Computed values

Calculations on the yttrium–gallium complex (Y<sub>Al</sub>–Ga<sub>Al</sub>) in wurtzite aluminium nitride (charge +1, spin 1/2, about C1 symmetry, nucleus: Y with 5 N at 2.14 to 2.85 Å, part of the defect, 2.2 Å from the atom with the most spin) with PBEsol on HSE06 geometries yield a spin density integrated over the atom's Voronoi cell of 0.046 electrons.